First-principles data

[DFT-LDA] Al11NiTa4 (space group C222): DOS within ~0.4 eV of EF = 0.380 states/eV per atom
[revPBE] NiCo3Si8 (space group Cmmm), uniaxial [100] strain of +4.5%: DOS within ~0.4 eV of EF = 0.287 states/eV per atom
[r2SCAN meta-GGA] MoZrN2 (space group Pmma): DOS within ~0.4 eV of EF = 0.318 states/eV per atom
[DFT-LDA] Al3Rh2Ir (space group C2/m), under biaxial strain of -3.6% in the (001) plane, other dimensions fixed (remark: doubtful: the average over energy may be far from the value at the Fermi level itself, and can even change the other way): DOS within ~0.4 eV of EF = 0.255 states/eV per atom
[optB88-vdW] Re3WO12 (space group Pmm2) (remark: doubtful): DOS within ~0.4 eV of EF = 0.355 states/eV per atom
[DFT (PBEsol)] TaNbN2 (space group P-6), -4.5% uniaxial strain along [0001], other dimensions held: DOS within ~0.4 eV of EF = 0.114 states/eV per atom
[LDA+SOC] Bi2Lu2AsCl (space group P3m1), at a pressure of 1 GPa: DOS within ~0.4 eV of EF = 0.668 states/eV per atom
[SCAN] Ga4NPAs2 (space group Amm2) (remark: doubtful): DOS within ~0.4 eV of EF = 0.085 states/eV per atom
[DFT (PBEsol)] Cr2Hf5WN8 (space group Cm) (remark: not the ground state): DOS within ~0.4 eV of EF = 0.414 states/eV per atom, spin polarisation of the electronic states near the Fermi level = -12.42 %, maximum local spin moment = 0.848 Bohr magnetons
[DFT (PBEsol)] Al9NbZr2 (space group C2/m): DOS within ~0.4 eV of EF = 0.304 states/eV per atom
[LDA (VWN)] FeSnGe (space group Ima2), spin-restricted (remark: doubtful): DOS within ~0.4 eV of EF = 0.972 states/eV per atom
[GFN1-xTB (tight binding)] SnSi5Ge5C (space group Pm), uniaxial [100] strain of +1%: DOS within ~0.4 eV of EF = 0.150 states/eV per atom, E_strain = 0.606 meV per atom, uniaxial stress (+ tensile, − compressive) = 0.917 GPa